Calculated properties

r²SCAN gives manganese-doped wurtzite ZnO (4.17% of cation sites) (zero stress, one Zn₄₆Mn₂O₄₈ special quasirandom structure (SQS), single-domain) (remark: the same calculation in r2SCAN+rVV10 missed its lab check; the gap is narrow, which makes responses unsure) a piezoelectric constant d33 of 12.0 pm/V, a piezoelectric constant d31 of -6.0 pm/V, a piezoelectric constant d15 of -13.4 pm/V and a piezoelectric constant d33,f of a clamped film (along c) of 5.81 pm/V.
LAK on r²SCAN geometries predicts that a Ga atom (bonded to 4 O at 1.80 to 1.88 Å) in amorphous Ga-Zn oxide (Ga:Zn = 2:1) (defect-free, quenched sample 8) (remark: such values missed their lab check; a learned potential made the glass) has a quadrupole coupling C_Q of ⁷¹Ga of -18.3 MHz.
rev-vdW-DF2 gives Ru(dmpd)2 adsorbed on Ru(10-11) (dmpd: 2,4-dimethylpentadienyl) (remark: this method missed its lab check on binding energies) a harmonic free energy of adsorption at 10 Pa (200 °C) of -0.53 eV, a harmonic free energy of adsorption at 10 Pa (300 °C) of -0.25 eV and a harmonic free energy of adsorption at 10 Pa (400 °C) of 0.03 eV.
HSE predicts that W on Hf's site next to a vacancy of O in HfZrO4 [Pc] (polar orthorhombic phase, Hf and Zr in alternate (001) planes, charge -1, spin 1/2, on the O site with 1 Hf and 2 Zr at a mean 2.11 Å, about C1 symmetry, nucleus: Zr with 6 O at 2.02 to 2.27 Å, 3.1 Å from the atom with the most spin) (remark: hardly checked against measurements for such a metal; this charge is never the stable one; the ground state is unsure; the isotropic part is numerically unsure by about 3 MHz; the isotropic part lacks core polarization) has an isotropic ⁹¹Zr hyperfine coupling a of 3.96 MHz.
r²SCAN on HSE06 geometries predicts that a complex of N-site C and Al-site Si in AlN (charge +1, spin 1/2, about Cs symmetry, nucleus: Al with 4 N at 1.88 to 1.93 Å, 4.81 Å from the atom with the most spin) has a quadrupole coupling eQVzz/h of ²⁷Al of 4.36 MHz and a net spin on the atom (in its Voronoi cell) of 0.006 electrons.
r²SCAN+rVV10 predicts that In_6 cluster on 1L-MoTe₂ (most favorable lying-down configuration) has a shortest In-In distance within the cluster of 2.97 Å, a shortest distance to a surface Te atom of 2.93 Å, a net Bader charge on the cluster of 0.53 e, a net Hirshfeld spin moment on the cluster of 0.0 μB and an adhesion energy against the free cluster frozen in this shape (positive if bound) of 2.69 eV.
r²SCAN with HSE06 band edges gives Al-site Ba in luzonite Ga₀.₇₅Al₀.₂₅As (ordered phase of the alloy) (remark: such peaks were too low in GaN; this method missed its lab check on levels) an emission peak if radiative (electron capture at charge 0) of 0.58 eV.
r²SCAN+rVV10 gives La-doped antipolar orthorhombic Pbca ZrO₂ with 6.25% La on the cation sites and 1.56% charge-compensating O vacancies on the O sites (on a (001) polar-phase template at +2% epitaxial strain, in its own energetically favored orientation, one Zr₃₀La₂O₆₃ quasirandom configuration) (remark: not checked against measurements) an energy relative to the polar Pca21 film of -14.6 meV per formula unit.
HSE predicts that Zr on Si's site next to interstitial Li in α-quartz SiO2 [P3221] (net spin 0 μB at charge +1 and 1 μB at charge 0) (remark: such values missed their lab check) has a relaxation energy (charge +1, from the geometry of charge 0) of 1.26 eV, a Huang Rhys factor (charge +1, from the geometry of charge 0) of 34, an effective phonon energy (charge +1, along the +1/0 configuration coordinate) of 30 meV, a relaxation energy (charge 0, from the geometry of charge +1) of 1.23 eV, a Huang Rhys factor (charge 0, from the geometry of charge +1) of 32 and an effective phonon energy (charge 0, along the +1/0 configuration coordinate) of 31 meV.
r²SCAN gives an O atom (bonded to 2 In and 1 Ga; 3.52 Å from the defect) at an O vacancy holding one H (charge +1; as H on metal; the missing O was bonded to 4 In; nearest metals In at 2.1 Å, In at 2.1 Å, In at 2.4 Å, In at 2.5 Å and Ga at 3.4 Å) in amorphous In-Ga oxide (In:Ga = 2:1) (remark: such values missed their lab check; a learned potential made the glass; the sign means little, as η is near 1) a quadrupole coupling C_Q of ¹⁷O of 3.21 MHz and a field-gradient asymmetry η of 0.94.
r²SCAN+rVV10 predicts that one Ag adatom on the clean monoclinic HfO₂(1̄11) surface has a distance to the nearest O atom (at the easiest hop's saddle) of 2.30 Å, a height above the clean surface's outermost atom (at the easiest hop's saddle) of 1.84 Å, a Bader charge (at the easiest hop's saddle) of 0.01 e and a magnitude of its Hirshfeld spin moment (at the easiest hop's saddle) of 0.74 μB.
G0W0@ωB97X-D3(BJ)//ωB97X-D3(BJ) predicts that gaseous Co(O)H2 (name: dihydridooxocobalt) (remark: not checked against measurements; a species has a lower, rearranged form) has a binding energy of occupied level 7 (counted from the highest, with levels of like energy grouped) of 12.6 eV, a binding energy of occupied level 8 (counted from the highest, with levels of like energy grouped) of 12.8 eV, a binding energy of occupied level 9 (counted from the highest, with levels of like energy grouped) of 12.9 eV, a binding energy of occupied level 10 (counted from the highest, with levels of like energy grouped) of 13.2 eV, a binding energy of occupied level 11 (counted from the highest, with levels of like energy grouped) of 13.3 eV and a binding energy of occupied level 12 (counted from the highest, with levels of like energy grouped) of 13.8 eV.
HSE gives an interfacial N dangling bond backed by two Si and one Ga, with F added, in Si₃N₄ on the polar faces of GaN (Si₃N₄/GaN interface #1 (Ga-polar, (0001)), 1.3 Å on the amorphous Si₃N₄ side) (remark: one site in one model; the site was built around H, so may be tight; a lower structure may be missing; the passivant doesn't stay bonded at the defect; the defect moves or rebonds away from this site; not checked against measurements) a passivation reaction energy (negative if exothermic) exchanging atoms with F2 molecules (Fermi level at mid-gap of GaN) of -1.67 eV and a passivation reaction energy (negative if exothermic) from HF, releasing 1/2 H2 (Fermi level at mid-gap of GaN) of 1.24 eV.
ωB97M-V/SMD//B3LYP-D4 gives the first intermediate in the aqueous cleavage of the Si-N bond of Si(NH2)F2-N(SiH3)2 (a cluster model of silicon nitride) by two HF (3 further explicit waters, etchant at 1 mol/L, its parts already together, associative path; at this point: adduct) a Si-N Wiberg bond order (bond to the leaving group) of 0.78, an intrinsic atomic orbital charge on the central Si of 1.95 e and an intrinsic atomic orbital charge on the leaving N of -1.32 e.
r²SCAN+rVV10+SOC gives a vanadium-for-zirconium substitution in an isolated 1T-phase ZrSe₂ monolayer (remark: depends on the cell's size; such values missed their lab check) a transition level above valence band (+2/0) of -0.60 eV, a transition level below conduction band (+2/0) of 1.29 eV and a transition level relative to the vacuum level (+2/0) of -6.43 eV.
r²SCAN on HSE06 geometries predicts that substitutional Zr in C [No. 227] (charge -1, spin 1/2, about D2d symmetry, nucleus: Zr with 12 C at 1.93 to 2.60 Å, part of the defect and with the most spin) (remark: hardly checked against measurements for such a metal; the orbital term is left out, and may be large; the isotropic part lacks core polarization; in a test radical the isotropic part was over 25% off the all-electron value) has an axial ⁹¹Zr hyperfine coupling b (A∥ = a + 2b) of 10.8 MHz.
r²SCAN with semicore states gives an O atom (bonded to 3 In and 1 Zn at 2.07 to 2.26 Å) in a-InZnO (In:Zn = 1:3) (quenched sample no. 6, free of defects) (remark: such values missed their lab check; a learned potential made the glass) a quadrupole coupling C_Q of ¹⁷O of -2.29 MHz.
harmonic transition-state theory on rev-vdW-DF2 predicts that the reaction vtms* → Si(CH3)3* + CH2CH* on Al/Cu-terminated θ-CuAl2(101) (vtms: vinyltrimethylsilane, SiC5H12) (remark: this method missed its lab check on barriers; the surface itself rearranges) has a log10 of the forward rate constant in s⁻¹ (200 °C) of -0.6, a log10 of the forward rate constant in s⁻¹ (300 °C) of 1.6, a log10 of the forward rate constant in s⁻¹ (400 °C) of 3.2, a log10 of the backward rate constant in s⁻¹ (300 °C, per site at unit coverages) of 1.8 and a log10 of the reaction probability per collision from the gas (300 °C) of -8.8.
r²SCAN+rVV10 on rev-vdW-DF2 geometries gives an ordered monolayer of the sulfonic acid C4H10O3S (R-SO3H → RSO3* + H*, R = butyl, H* on a surface anion) on bare (101̄0)-oriented GaN surface (areal density 4.06 nm⁻², 2-molecule supercell) (remark: not checked against measurements) a reaction energy per molecule (from the uncoated surface and the gas, negative if favourable) of -4.01 eV.
rev-vdW-DF2 gives bond scission in SiHI* yielding SiH* + I* on Si-terminated HfSi(210) (axes chosen so that b < c < a) (remark: not checked against measurements) a reaction energy (each species adsorbed separately) of 0.02 eV.
r²SCAN-D4/SMD//B3LYP-D4 gives Ge-Ge bond cleavage by HF in the germanium cluster model Ge(GeH₃)(OH)₂-GeH₃ in water (adduct-free direct alternative to the lowest reaction path identified, at 1 M etchant with 6 more explicit waters) (remark: this method missed its lab check; ωB97M-V's barriers for Ge and SiGe are far above those from measured etch rates) a Gibbs energy barrier at 25 °C (largest rise from the reactants or any minimum reached first) of 121.0 kJ/mol.
r²SCAN on r²SCAN+rVV10 geometries gives a surface Ga atom (bonded to 3 O, and to O of the adsorbate; 0.1 Å below the adsorbate-free surface's top heavy atom) beside intact adsorbed acetylacetone (enol) on β-Ga₂O₃ (010) surface without adsorbates (surface concentration Γ = 0.73 nm⁻²) (remark: the surface is metastable, as it has a lower form; at best metastable, as a reacted form is lower; a bond of the surface opens) a Bader charge of Ga (ground state) of 1.91 e and a Bader charge of Ga (with the core hole, counting its charge) of 2.31 e.
HSE06 on r²SCAN geometries gives an O atom (neighbours Ga at 1.79 Å (which has 3 O), Ga at 1.84 Å (5 O), Ga at 2.22 Å (5 O); 4.27 Å from the defect) at an O vacancy holding one H (charge 0; as H on metal; the missing O was bonded to 4 Ga; nearest metals Ga at 1.9 Å, Ga at 2.1 Å, Ga at 2.5 Å, Ga at 2.5 Å and Ga at 2.6 Å) in a-InGaO (In:Ga = 1:5) (remark: a learned potential made the glass; it may ionize in a larger cell; this form is never the stable one in HSE06) a net s spin on the atom (in its PAW sphere) of 0.009 electrons and a net p spin on the atom (in its PAW sphere) of 0.043 electrons.
PBEsol ΔSCF on r²SCAN+rVV10 geometries predicts that a surface Al atom (bonded to 5 O; 4.1 Å below the adsorbate-free surface's top heavy atom) beside the adsorbed product of the step O-H* + SiH(NMe2)3 → O-SiH(NMe2)2* + HNMe2 on chlorinated α-Al₂O₃(0001) surface holding 5.1 bridging OH and 5.1 terminal Cl per nm² (surface concentration Γ = 0.73 nm⁻²) (remark: its lab check passed, but had no case like this; the product may have lower forms) has a core-level Al 2p3/2 binding-energy shift (relative to the substrate's own line) of 0.15 eV.
r²SCAN predicts that an O atom (bonded to 2 In and 1 Zn; to 3 In and 1 Zn without the defect; 2.49 Å from the defect) at an O vacancy (charge +2; the missing O was bonded to 1 In, 2 Ga and 1 Zn; nearest metals In at 2.2 Å, Ga at 2.3 Å, Ga at 2.3 Å, Zn at 2.4 Å and Ga at 3.2 Å) in a-InGaZnO (In:Ga:Zn = 1:2:1) (remark: not checked against measurements; a learned potential made the glass; includes a lasting rearrangement of the glass; without the cell's charged background, about 0.2 eV higher per unit of positive charge; with the core hole its sign may differ) has an initial-state O 1s binding-energy shift (relative to its element's mean in the defect-free film) of -0.07 eV and an initial-state O 1s binding-energy shift (relative to the same atom without the defect) of 0.02 eV.
r²SCAN with HSE06 band edges predicts that interstitial As in ordered Ga₀.₂₅Al₀.₇₅P [No. 215] (ordered phase of the alloy, optimal growth conditions for incorporation, As chemical potential 0 eV relative to its elemental reference) (remark: a lower state may be missing; an unsure finite-size correction; not checked against measurements) has a formation energy with Fermi level at valence band top (charge +3) of 2.40 eV.
r²SCAN with semicore states gives a Zn atom (bonded to 4 O at 1.92 to 2.05 Å) (the lower in coupling of 2 such) in a-InZnO (In:Zn = 1:2) (quenched sample no. 5, free of defects) (remark: such values missed their lab check; a learned potential made the glass) a quadrupole coupling C_Q of ⁶⁷Zn of -24.7 MHz.
rev-vdW-DF2 gives the band of the symmetric Ti-O stretch of O bonded to three Ti (the lower in wavenumber of 2 such; 7 modes per cell) on TiN(111) with a full layer of O where the next N would be and H on 1/3 of those O (cell area 0.9 nm²) (remark: such values missed their lab check in r2SCAN+rVV10; an idealized termination) a harmonic wavenumber (intensity-weighted mean) of 527 cm-1.
r²SCAN+rVV10 predicts that a short-circuited NiAl(001)/Zn₀.₆₇Mg₀.₃₃O(0001)/NiAl(001) capacitor with a wurtzite film and Ni-terminated electrodes (8 cation monolayers, alloy ordered with zigzag chains of the minor cation, misfit taken up by straining the CsCl-type NiAl, atomically abrupt interfaces, no domain walls) (remark: this method missed its lab check; a band edge is near the Fermi level in r2SCAN+rVV10, so carriers may spill into the film; includes any change in the interface's bonding) has a change in the electron barrier on polarization switching (pointing away from the electrode minus toward it) of -0.45 eV and an effective screening length of -0.023 Å.
r²SCAN with half a core hole gives an O atom (of a hydroxyl; neighbours Zn at 2.09 Å (which has 4 O), In at 2.16 Å (6 O), Zn at 2.18 Å (6 O); H at 0.977 Å; 0.98 Å from the defect) at interstitial H (charge +1; as a hydroxyl; nearest metals Zn at 2.4 Å, Zn at 2.6 Å, In at 2.7 Å, In at 2.7 Å and In at 2.8 Å) in amorphous In-Ga-Zn oxide (In:Ga:Zn = 2:2:1) (remark: such values missed their lab check; a learned potential made the glass) a shift of the onset of the O K-edge absorption (relative to the same atom without the defect) of 2.33 eV and a shift of the centroid of the O K-edge absorption (relative to the same atom without the defect) of 1.20 eV.
r²SCAN predicts that CdS [F-43m] (in shear on (111) along [11-2], other stresses relaxed) has a strain normal to the plane (at 21% shear strain) of -1.1 %, a strain normal to the plane (at 24.5% shear strain) of -1.5 %, a strain normal to the plane (at 28% shear strain) of -2.1 %, a strain normal to the plane (at 31.5% shear strain) of -2.6 %, a strain normal to the plane (at 35% shear strain) of -3.1 % and a strain normal to the plane (at 38.5% shear strain) of -3.6 %.
r²SCAN predicts that interstitial H in TaSi₂ [No. 180] (lowest-energy site, H coordinated by 2 Si and 2 Ta) has a vibrational energy ħω of H in the fixed host (lowest of three modes) of 88 meV, a vibrational energy ħω of H in the fixed host (middle of three modes) of 137 meV and a vibrational energy ħω of H in the fixed host (highest of three modes) of 179 meV.